Calculated properties

At the GGA-PBE level, Nb5Co4P4 (space group I4/m) shows a V/N of 13.4 Å³/atom.